Computed values

| Crystal | Case | Method | Minimum optical phonon frequency ω_min at the Γ point (imaginary modes negative) [cm^-1] |
|---|---|---|---|
| MoS2 | sheet | AM05 | 287.1 |